Computed values

PET-OMat-S (machine-learned potential) gives TiRh2 (space group Cmmm) a minimum optical phonon frequency ω_min at the Γ point (imaginary modes negative) of 95.58 cm⁻¹. DFT (r2SCAN) predicts that In4PAsSb2 (space group P-4m2) has a minimum optical phonon frequency ω_min at the Γ point (imaginary modes negative) of 39.48 cm⁻¹. DFT (r2SCAN) gives Ca2Cu2PAs (space group P-6m2) (+0.8% uniaxial strain along [1-100]) a minimum optical phonon frequency ω_min at the Γ point (imaginary modes negative) of 90.47 cm⁻¹. DFT-PBEsol gives β-HfMo2O8 (space group C2/c) (+1.5% uniaxial strain along [100]) a minimum optical phonon frequency ω_min at the Γ point (imaginary modes negative) of 61.64 cm⁻¹. rVV10 gives ordered HfSe1.5Te0.5 (space group Cm) (P = 4 GPa) a minimum optical phonon frequency ω_min at the Γ point (imaginary modes negative) of 57.10 cm⁻¹. PET-OMat-S (machine-learned potential) gives MoCo2B2 (space group I4/mmm) a minimum optical phonon frequency ω_min at the Γ point (imaginary modes negative) of 142.7 cm⁻¹. DFT-PBEsol gives ordered AlP0.8As0.2 (space group I-4m2) (-3.6% uniaxial deformation along [100]) a minimum optical phonon frequency ω_min at the Γ point (imaginary modes negative) of 79.98 cm⁻¹, a mean κ_lat (T = 300 K) of 38.39 W m⁻¹ K⁻¹, a lattice contribution to the thermal conductivity normal to the c axis at 300 K of 44.49 W m⁻¹ K⁻¹ and a mean phonon thermal conductivity κph at 300 K, excluding phonon-isotope scattering of 38.39 W m⁻¹ K⁻¹. DFT-PBEsol gives Na2HgSiS4 (space group I-42m) a minimum optical phonon frequency ω_min at the Γ point (imaginary modes negative) of 44.78 cm⁻¹, a mean electronic dielectric constant ε∞ of 5.062 and an orientationally averaged refractive index in the long-wavelength limit of 2.250. DFT (r2SCAN) gives ordered GeS0.5Se0.5 (space group I41/amd) (P = 2 GPa) a minimum optical phonon frequency ω_min at the Γ point (imaginary modes negative) of -129.7 cm⁻¹. DFT-PBEsol predicts that Ni2Co3 (space group R-3m) has a minimum optical phonon frequency ω_min at the Γ point (imaginary modes negative) of 97.53 cm⁻¹. hybrid DFT (HSE06) gives CdBePH (space group P3m1) a minimum optical phonon frequency ω_min at the Γ point (imaginary modes negative) of 62.33 cm⁻¹. MACE-MPA-0 (machine-learned potential) predicts that BaCu2P4 (space group I4/mmm) has a minimum optical phonon frequency ω_min at the Γ point (imaginary modes negative) of 44.88 cm⁻¹. PET-OMat-S (machine-learned potential) gives Sr2CoAuP2 (space group P-6m2) a minimum optical phonon frequency ω_min at the Γ point (imaginary modes negative) of 67.78 cm⁻¹. PET-OMat-S (machine-learned potential) predicts that Ta6Mn4CoPd (space group I4/mmm) has a minimum optical phonon frequency ω_min at the Γ point (imaginary modes negative) of 64.81 cm⁻¹. hybrid DFT (HSE06) gives NiIr3 (space group Pm-3m) (remark: doubtful) a minimum optical phonon frequency ω_min at the Γ point (imaginary modes negative) of 127.3 cm⁻¹. DFT-PBEsol predicts that Mg2Sc2Cu (space group I4/mmm) (-0.5% uniaxial deformation along [100]) has a minimum optical phonon frequency ω_min at the Γ point (imaginary modes negative) of 122.7 cm⁻¹. DFT (r2SCAN) predicts that InGa3AlSb5 (space group R3m) (under biaxial strain of -2% in the (0001) plane) has a minimum optical phonon frequency ω_min at the Γ point (imaginary modes negative) of 30.05 cm⁻¹. DFT-PBEsol gives ordered Mg0.6Hg0.4Te (space group R3m) (P = 4 GPa) a minimum optical phonon frequency ω_min at the Γ point (imaginary modes negative) of 11.33 cm⁻¹. hybrid DFT (HSE06) gives Au3InSnBi (space group R3) a minimum optical phonon frequency ω_min at the Γ point (imaginary modes negative) of 29.93 cm⁻¹. PET-MAD-S 1.6 (machine-learned potential) gives Li4OBr2 (space group I4/mmm) a minimum optical phonon frequency ω_min at the Γ point (imaginary modes negative) of 88.81 cm⁻¹. MACE-MPA-0 (machine-learned potential) predicts that LaNi2Al3 (space group P6/mmm) has a minimum optical phonon frequency ω_min at the Γ point (imaginary modes negative) of 96.17 cm⁻¹. MACE-MPA-0+D3(BJ) (machine-learned potential) predicts that antiperovskite Sr3SnO (-0.8% uniaxial deformation along [001]) has a minimum optical phonon frequency ω_min at the Γ point (imaginary modes negative) of 78.09 cm⁻¹. PET-MAD-S 1.6 (machine-learned potential) gives Ru5Pt (space group P-62m) a minimum optical phonon frequency ω_min at the Γ point (imaginary modes negative) of 138.3 cm⁻¹. DFT-PBEsol predicts that CuGaSSe (space group I212121) has a minimum optical phonon frequency ω_min at the Γ point (imaginary modes negative) of 65.81 cm⁻¹, a mean κ_lat (T = 300 K) of 8.609 W m⁻¹ K⁻¹ and a mean phonon thermal conductivity κph at 300 K, excluding phonon-isotope scattering of 8.710 W m⁻¹ K⁻¹.